{"formula": "monoclinic strontium indate", "sg": "P21/m, No. 11", "xc": "HSE06", "mean distance from Sr to its 7 nearest neighbours [Å]": 2.672}
{"formula": "monoclinic SrPbCuO3", "sg": "C2/c, No. 15", "xc": "r2SCAN", "mean distance from Sr to its 7 nearest neighbours [Å]": 2.607, "mean distance from Pb to its 7 nearest neighbours [Å]": 2.620}
{"formula": "monoclinic Sr3CaZn4O8", "sg": "Pm, No. 6", "xc": "r2SCAN", "mean distance from Sr to its 7 nearest neighbours [Å]": 2.591, "mean distance from Ca to its 7 nearest neighbours [Å]": 2.506}
{"formula": "triclinic Ba7SrGe4As8", "sg": "P1, No. 1", "xc": "r2SCAN", "mean distance from Sr to its 7 nearest neighbours [Å]": 3.343}